Calculated properties

Task: estimate the r2SCAN result for a N-on-Si substitution (N_Si) in α-MoSi2 (remark: not checked against measurements).
Answer: defect relaxation volume -2.0 Å3, biaxial strain coefficient of the formation energy, (001) plane, tensile strain positive 234 meV/% and slope of defect formation energy vs. axial tensile strain, uniaxial stress in the [100] direction 89 meV/%

Q: What does r2SCAN (VASP) give for Au-site Li at the (111) ISF in Au (#225)?
A: The relaxation volume far from the fault is -3.8 Å3.

Task: estimate the r2SCAN result for Cl_i diffusion in CoAl (#221) (at the top of the highest barrier on the 3D diffusion pathway, 2 Co and 3 Al neighboring Cl) (remark: run without spin, though r2SCAN would give the crystal moments; rough, from a coarse k-mesh).
Answer: defect relaxation volume 25.7 Å3

Task: estimate the r2SCAN result for a Fe substitutional (Fe_Ta) in Ta (#229) (remark: the same calculation in PBEsol missed its lab check).
Answer: defect relaxation volume -7.1 Å3, biaxial strain coefficient of the formation energy, (110) plane, tensile strain positive 86 meV/% and slope of defect formation energy vs. axial tensile strain, uniaxial stress in the [100] direction 22 meV/%

Q: What does HSE06 give for Os on Ga's site in InGaZnO4 (P2/m) (with its cations ordered, in its lowest form at each charge) (remark: the spin is unsure; not checked against measurements)?
A: The charge-state +1 relaxation volume, Fermi level pinned to the valence band edge is 6.6 Å3, the relaxation volume (charge state +1, electron reservoir at the CBM) is 10.3 Å3, the slope of defect formation energy vs. (001) biaxial tensile strain, charge state +1, Fermi level at VBM is 19 meV/% and the strain coefficient of the formation energy for uniaxial stress along [100], tension positive, charge state q = +1, EF = VBM is -2 meV/%.

Task: estimate the r2SCAN result for an Al-on-Si substitution (Al_Si) in ZrSi2 (#63) (Si 4c site with nearest-neighbor Si at 2.39 Å).
Answer: relaxation volume in a 216-site supercell 2.8 Å3, shortest defect–Si distance 2.47 Å, Δr(Al), displacement of the defect atom from the site centre 0.20 Å and Bader charge of the Al defect atom 0.56 e

Q: What does HSE06 give for a Sb-on-Zr substitution (Sb_Zr) in monoclinic ZrO2 (most favourable atomic arrangement for each defect charge) (remark: not checked against measurements)?
A: The charge-state -1 relaxation volume, Fermi level pinned to the valence band edge is 9.5 Å3, the relaxation volume (charge state -1, electron reservoir at the CBM) is 10.0 Å3, the slope of defect formation energy vs. (001) biaxial tensile strain, charge state -1, Fermi level at VBM is -171 meV/% and the strain coefficient of the formation energy for uniaxial stress along [100], tension positive, charge state q = -1, EF = VBM is -89 meV/%.

Q: What does HSE06 give for Ni on Ga's site in beta-Ga2O3 (C2/m) (in its lowest form at each charge) (remark: not checked against measurements)?
A: The charge-state +1 relaxation volume, Fermi level pinned to the valence band edge is -5.4 Å3, the relaxation volume (charge state +1, electron reservoir at the CBM) is 2.1 Å3, the slope of defect formation energy vs. (001) biaxial tensile strain, charge state +1, Fermi level at VBM is 95 meV/% and the strain coefficient of the formation energy for uniaxial stress along [100], tension positive, charge state q = +1, EF = VBM is 33 meV/%.

Q: What does RPBE give for a Sb-on-Si substitution (Sb_Si) in orthorhombic NiSi (#62) (remark: not checked against measurements)?
A: The defect relaxation volume is 11.1 Å3, the biaxial strain coefficient of the formation energy, (001) plane, tensile strain positive is -146 meV/% and the slope of defect formation energy vs. axial tensile strain, uniaxial stress in the [100] direction is -31 meV/%.

Task: estimate the DD-r2SCAN result for a Cu-on-Ge substitution (Cu_Ge) in rutile GeO2 (#136) (most favourable atomic arrangement for each defect charge) (remark: not checked against measurements).
Answer: charge-state -2 relaxation volume, Fermi level pinned to the valence band edge 7.5 Å3 and relaxation volume (charge state -2, electron reservoir at the CBM) -9.2 Å3

Q: What does DD-r2SCAN give for Mo on Zn's site in wurtzite ZnO (P63mc) (in its lowest form at each charge) (remark: not checked against measurements)?
A: The charge-state +2 relaxation volume, Fermi level pinned to the valence band edge is 11.2 Å3, the relaxation volume (charge state +2, electron reservoir at the CBM) is 16.1 Å3, the slope of defect formation energy vs. (001) biaxial tensile strain, charge state +2, Fermi level at VBM is -204 meV/% and the strain coefficient of the formation energy for uniaxial stress along [100], tension positive, charge state q = +2, EF = VBM is -56 meV/%.

Q: What does r2SCAN give for the H interstitial (H_i) in cubic ZrN (in the lowest-energy configuration along its migration path) (remark: not checked against measurements)?
A: The defect relaxation volume is 2.9 Å3.

Q: What does HSE06 give for a Zn-on-Si substitution (Zn_Si) in zinc-blende SiGe (alloy with ordered site occupancies, energetically preferred defect structure taken separately for each charge) (remark: not checked against measurements)?
A: The charge-state -2 relaxation volume, Fermi level pinned to the valence band edge is 3.8 Å3, the relaxation volume (charge state -2, electron reservoir at the CBM) is 9.5 Å3, the slope of defect formation energy vs. (001) biaxial tensile strain, charge state -2, Fermi level at VBM is -26 meV/% and the strain coefficient of the formation energy for uniaxial stress along [110], tension positive, charge state q = -2, EF = VBM is -13 meV/%.

Q: What does RPBE give for a Ti substitutional (Ti_Al) in α-Al (remark: the same calculation in PBEsol missed its lab check)?
A: The defect relaxation volume is -0.6 Å3, the biaxial strain coefficient of the formation energy, (111) plane, tensile strain positive is 3 meV/% and the slope of defect formation energy vs. axial tensile strain, uniaxial stress in the [100] direction is 1 meV/%.

Q: What does HSE06 give for Mn on Hf's site in monoclinic HfO2 (P21/c) (in its lowest form at each charge) (remark: not checked against measurements)?
A: The relaxation volume of the defect with charge 0 is -5.6 Å3.

Q: What does HSE06 give for the Cu interstitial (Cu_i) in Si2N2O (#36) (in the lowest-energy configuration along its migration path) (remark: not checked against measurements)?
A: The charge-state +1 relaxation volume, Fermi level pinned to the valence band edge is -6.7 Å3 and the relaxation volume (charge state +1, electron reservoir at the CBM) is 2.5 Å3.

Q: What does PBEsol give for the Ni–vacancy complex (Ni_Ru–Vac_Ru) in hexagonal close-packed Ru (in the lowest-energy configuration along its migration path) (remark: a rival form or path lies close; this method missed its lab check)?
A: The defect relaxation volume is -6.3 Å3.

Q: What does PBEsol give for interstitial Pt in beta-Si3N4 (P63/m) (in the lowest form on its migration path) (remark: not checked against measurements)?
A: The relaxation volume of the defect with charge 0 is 3.1 Å3.

Task: estimate the r2SCAN result for a Nb-on-Ni substitution (Nb_Ni) in CsCl-type NiAl (remark: not checked against measurements).
Answer: defect relaxation volume 12.1 Å3, biaxial strain coefficient of the formation energy, (001) plane, tensile strain positive -96 meV/% and slope of defect formation energy vs. axial tensile strain, uniaxial stress in the [100] direction -29 meV/%

Task: estimate the PBEsol result for interstitial H in 4H-SiC (P63mc) (in the lowest form on its migration path) (remark: a rival form or path lies close; not checked against measurements).
Answer: charge-state +1 relaxation volume, Fermi level pinned to the valence band edge 2.0 Å3 and relaxation volume (charge state +1, electron reservoir at the CBM) 2.2 Å3

Task: estimate the r2SCAN result for interstitial Nb in diamond cubic Si (Fd-3m) (in its lowest form at each charge).
Answer: charge-state -1 relaxation volume, Fermi level pinned to the valence band edge 4.8 Å3, relaxation volume (charge state -1, electron reservoir at the CBM) 7.6 Å3, slope of defect formation energy vs. (001) biaxial tensile strain, charge state -1, Fermi level at VBM -37 meV/% and strain coefficient of the formation energy for uniaxial stress along [110], tension positive, charge state q = -1, EF = VBM -17 meV/%

Task: estimate the DD-r2SCAN result for the O–H complex (O_As–H_i) in zinc-blende AlAs (#216) (most favourable atomic arrangement for each defect charge) (remark: not checked against measurements).
Answer: relaxation volume of the defect with charge 0 -21.5 Å3, biaxial strain coefficient of the defect formation energy ((001) plane, tensile positive), lowest value over all orientations, charge state 0 68 meV/%, biaxial strain coefficient of the defect formation energy ((001) plane, tensile positive), highest value over all orientations, charge state 0 193 meV/%, lowest slope of formation energy vs. tensile strain among defect orientations, uniaxial stress along [110], charge 0 -27 meV/% and strain derivative of the defect formation energy for uniaxial stress along [110] (tensile strain positive), charge state 0, maximum over defect orientations 111 meV/%

Q: What does r2SCAN (VASP) give for Ag-site Sb at the (111) ISF in Ag (#225)?
A: The relaxation volume far from the fault is 8.1 Å3.

Q: What does r2SCAN (VASP) give for Pd_Sc at the (111) APB in Al3Sc (#221) (1/2[1-10] translation across the fault plane)?
A: The relaxation volume far from the fault is -2.4 Å3.

Q: What does HSE06 give for the Al–vacancy complex (Al_Sn–Vac_O) in rutile SnO2 (most favourable atomic arrangement for each defect charge) (remark: not checked against measurements)?
A: The charge-state +2 relaxation volume, Fermi level pinned to the valence band edge is -4.8 Å3 and the relaxation volume (charge state +2, electron reservoir at the CBM) is 12.8 Å3.

Task: estimate the r2SCAN result for Si on Cu's site in CuAl (C2/m) (the 4i Cu site whose nearest neighbor is Al at 2.49 Å, cell with β = 125°).
Answer: relaxation volume in a 240-site supercell 3.7 Å3, shortest defect–Cu distance 2.44 Å, Δr(Si), displacement of the defect atom from the site centre 0.11 Å and Bader charge of the Si defect atom -1.56 e

Task: estimate the DD-r2SCAN result for the P–H complex (P_Si–H_i) in HfSiO4 (#141) (most favourable atomic arrangement for each defect charge) (remark: not checked against measurements).
Answer: relaxation volume of the defect with charge 0 -0.1 Å3, strain derivative of the formation energy in charge state 0 under tensile biaxial strain in the (001) plane 18 meV/%, lowest slope of formation energy vs. tensile strain among defect orientations, uniaxial stress along [100], charge 0 -3 meV/% and strain derivative of the defect formation energy for uniaxial stress along [100] (tensile strain positive), charge state 0, maximum over defect orientations 20 meV/%

Q: What does HSE06 give for the H interstitial (H_i) in cubic GaAs (most favourable atomic arrangement for each defect charge)?
A: The charge-state -1 relaxation volume, Fermi level pinned to the valence band edge is 3.1 Å3, the relaxation volume (charge state -1, electron reservoir at the CBM) is -15.8 Å3, the slope of defect formation energy vs. (001) biaxial tensile strain, charge state -1, Fermi level at VBM is -16 meV/%, the strain derivative of the defect formation energy for uniaxial stress along [110] (tensile strain positive), charge state -1, EF at the VBM, minimum over defect orientations is -11 meV/% and the max ∂E_form/∂ε for [110] uniaxial stress, tension positive, maximum taken over orientations, charge state q = -1, εF = VBM is -4 meV/%.

Q: What does r2SCAN give for the Cl interstitial (Cl_i) in PdAl (#198) (remark: a host atom left its site as it relaxed)?
A: The relaxation volume in a 216-site supercell is 28.5 Å3 and the shortest defect–Al distance is 2.19 Å.

Q: What does HSE06 give for the Hf interstitial (Hf_i) in 2H-AlN (in the lowest-energy configuration along its migration path) (remark: a rival form or path lies close; not checked against measurements)?
A: The charge-state +2 relaxation volume, Fermi level pinned to the valence band edge is 22.9 Å3 and the relaxation volume (charge state +2, electron reservoir at the CBM) is 36.9 Å3.

Q: What does HSE06 give for the Al interstitial (Al_i) in diamond (C) (in the lowest-energy configuration along its migration path) (remark: the same calculation in r2SCAN missed its lab check)?
A: The charge-state +3 relaxation volume, Fermi level pinned to the valence band edge is 14.1 Å3 and the relaxation volume (charge state +3, electron reservoir at the CBM) is 16.7 Å3.

Q: What does r2SCAN give for an Au vacancy defect (Vac_Au) in AuAl2 (#225)?
A: The relaxation volume in a 192-site supercell is -10.0 Å3 and the distance from the vacancy to the nearest Al atom is 2.49 Å.